triclinic copper(II) tungstate, titanium on the copper site (TiCu), 1 out of 4 | PBEsol (remark: not the ground state) | length of lattice vector a: 4.632 Å | length of lattice vector b: 4.900 Å | c: 5.736 Å | average distance from the dopant site to its 4 nearest neighbors: 1.923 Å | atomic volume change ΔΩ/Ω$_{0}$: -1.897 %
tetragonal NbTi$_{2}$HfN$_{4}$ in P4mm | PBEsol | length of lattice vector a: 3.075 Å | c: 8.644 Å
tetragonal Mo$_{2}$Nb$_{3}$ in I4/mmm, iron on the molybdenum site (FeMo), 1 out of 10 | r2SCAN | length of lattice vector a: 3.215 Å | c: 16.18 Å | average distance from the dopant site to its 8 nearest neighbors: 2.748 Å | atomic volume change ΔΩ/Ω$_{0}$: -1.127 %
cubic AlCu$_{4}$Sc in F-43m, germanium on the aluminum site (GeAl), 1 out of 4 | r2SCAN | length of lattice vector a: 6.893 Å | average distance from the dopant site to its 16 nearest neighbors: 2.910 Å | atomic volume change ΔΩ/Ω$_{0}$: 0.022 %
HgZnSe2 in Pmn21 | HSE06 | length of lattice vector a: 4.184 Å | length of lattice vector b: 8.405 Å | c: 5.934 Å
hexagonal MoHfSi in P-62m | r2SCAN | length of lattice vector a: 7.026 Å | c: 3.456 Å | theoretical density: 10.20 g/cm^3 | average nearest-neighbor distance: 2.622 Å | shortest interatomic distance d$_{min}$: 2.506 Å
monoclinic Ag$_{2}$ThNa$_{2}$Se$_{4}$ in C2/m, cadmium on the sodium site (CdNa), 1 out of 8 | r2SCAN | length of lattice vector a: 15.45 Å | length of lattice vector b: 4.247 Å | c: 7.848 Å | average distance from the dopant site to its 6 nearest neighbors: 3.099 Å | atomic volume change ΔΩ/Ω$_{0}$: 0.156 %
D019 Fe3Ga in P63/mmc, Co substituting for Fe, 1 in 18 | r2SCAN | length of lattice vector a: 5.159 Å | c: 4.223 Å | average distance from the dopant site to its 12 nearest neighbors: 2.567 Å | atomic volume change ΔΩ/Ω$_{0}$: -0.203 %
PbSnSSe in P21/m | r2SCAN | length of lattice vector a: 7.400 Å | length of lattice vector b: 4.248 Å | c: 7.462 Å
RuRhNiAl3 in P4mm, Ge substituting for Al (next to 6 Al, 4 Ni and 4 Ru), 1 in 12 | r2SCAN | length of lattice vector a: 2.983 Å | c: 8.623 Å | average distance from the dopant site to its 14 nearest neighbors: 2.699 Å | atomic volume change ΔΩ/Ω$_{0}$: 0.048 %
rhombohedral ordered Sc$_{2}$CuGa$_{0.5}$Al$_{0.5}$ in R-3m | r2SCAN | length of lattice vector a: 4.676 Å | c: 23.04 Å
TaWMo3N5 in P3m1 | r2SCAN | length of lattice vector a: 2.880 Å | c: 14.28 Å
cubic ZrScBa$_{2}$O$_{6}$ in Fm-3m, molybdenum on the zirconium site (MoZr), 1 out of 4 | r2SCAN | length of lattice vector a: 8.334 Å | average distance from the dopant site to its 6 nearest neighbors: 1.936 Å | atomic volume change ΔΩ/Ω$_{0}$: -1.984 %
chalcopyrite copper aluminum sulfide | r2SCAN | length of lattice vector a: 5.292 Å | c: 10.46 Å; vs expt.: a = 5.333, c = 10.435 Å (chalcopyrite, single crystal, X-ray powder diffraction)
triclinic Ag$_{2}$SrGeS$_{3}$Se in P1, tellurium on the sulfur site (TeS) (site 3 of 3), 1 out of 12 | r2SCAN | length of lattice vector a: 6.260 Å | length of lattice vector b: 6.270 Å | c: 6.344 Å | average distance from the dopant site to its 3 nearest neighbors: 2.686 Å | atomic volume change ΔΩ/Ω$_{0}$: 2.445 %
YBiO3 in C2/c, Zn substituting for Bi, 1 in 8 | HSE06 | length of lattice vector a: 10.32 Å | length of lattice vector b: 6.214 Å | c: 10.58 Å | average distance from the dopant site to its 3 nearest neighbors: 1.975 Å | atomic volume change ΔΩ/Ω$_{0}$: -3.149 %